Simulation summary

With DFT-r2SCAN, we obtain for Ba2Pd6ZnAs [C2/m] a N(EF) of 0.39 per eV per atom. Calculations on orthorhombic lanthanum aluminum bromide (La4Al5Br2) [Cmmm] with DFT-r2SCAN yield a N(EF) of 0.42 per eV per atom.